HSE06 run on polar orthorhombic HfO2 (Pca21, #29), Hf-site Ti, charge +1, spin 1/2, about C1 symmetry, nucleus: O with 2 Hf at 2.13 to 2.26 Å, 1 Ti at 2.14 Å and 1 O at 2.29 Å, with the most spin (remark: a lower, rearranged state exists; the electron may be partly the host's own) finished: ¹⁷O Fermi contact term = -58.7 MHz, ¹⁷O dipolar hyperfine coupling T (A∥ = a_iso + 2T) = -93.1 MHz, nuclear quadrupole coupling constant of ¹⁷O = -9.13 MHz, EFG asymmetry parameter η = 0.06, spin density integrated over the atom's Voronoi cell = 0.595 electrons, Ns↑ − Ns↓ in the atom's PAW sphere = 0.011 electrons
r2SCAN on HSE06 geometries run on θ-Al2O3 (C2/m, #12), N–vacancy complex (N_{O}–V_{Al}), charge -1, spin 1/2, on the Al site with 4 O at a mean 1.77 Å and the O site with 3 Al at a mean 1.79 Å, about C1 symmetry, nucleus: O with 1 N at 1.35 Å and 1 Al at 1.95 Å, 1.35 Å from the atom with the most spin (remark: this charge is never the stable one; in a test radical the isotropic part was over 25% off the all-electron value) finished: ¹⁷O Fermi contact term = -49.9 MHz, ¹⁷O dipolar hyperfine coupling T (A∥ = a_iso + 2T) = -53.3 MHz
PBEsol on HSE06 geometries run on monoclinic ZrO2, Mg–vacancy complex (Mg_{Zr}–V_{O}), charge +1, spin 1/2, on the O site with 3 Zr at a mean 2.09 Å, about C1 symmetry, nucleus: O with 3 Zr at 2.05 to 2.20 Å, 2.6 Å from the atom with the most spin (remark: this charge is never the stable one) finished: ¹⁷O Fermi contact term = -11.2 MHz, ¹⁷O dipolar hyperfine coupling T (A∥ = a_iso + 2T) = -17.0 MHz, spin density integrated over the atom's Voronoi cell = 0.108 electrons